Calculated properties

Calculations on the recoil ejection of SiCl3 from the surface of HCl/Si(100) at a coverage of 6.8 HCl per nm² (starting from the clean p(2×2) buckled-dimer surface) (COM kick to SiCl₃ along the outward normal, E_recoil = 4.343 eV, 1 Si-Si bond to slab, group's Si at depth 1.03 Å from topmost atom, A_cell = 1.18 nm², T = 0 K, one run) with r2SCAN molecular dynamics yield a potential energy change at 22.79 fs of 0.55 eV, a potential energy change at 44.79 fs of 1.28 eV, a potential energy change at 73.39 fs of 2.28 eV, a potential energy change at 112.99 fs of 3.30 eV and a potential energy change at 200.99 fs of 3.13 eV.
With r2SCAN molecular dynamics, we obtain for the recoil ejection of O from the surface of pristine W(110) after an uptake of 3.5 O atoms nm⁻² (individual trajectory of oxygen recoiling perpendicularly outward from the very top of the slab, initial kinetic energy 7.79 eV, 3 O–W bonds to the surface, 0 K, 0.85 nm² cell) a potential energy change at 5.76 fs of 1.66 eV, a potential energy change at 12.8 fs of 4.45 eV, a potential energy change at 22.95 fs of 6.22 eV, a potential energy change at 34.67 fs of 6.83 eV, a potential energy change at 52.25 fs of 7.14 eV and a potential energy change at 73.25 fs of 7.26 eV.